Simulation summary

Formula & Symmetry & System & Functional & Remark & Biaxial strain coefficient of the formation energy ((001) plane, tensile strain positive) in charge state -2, Fermi energy at the valence-band maximum [meV/%] & Formation energy strain slope, uniaxial tension ∥ [100], q = -2, E$_F$ − E$_{VBM}$ = 0 [meV/%] \\
\hline
monoclinic HfO2 & P21/c & Nb on Hf's site next to Sn on Hf's site, in its lowest form at each charge & DFT-r2SCAN & the supercell may bias an open shell's anisotropy; not checked against measurements & -262 & -169 \\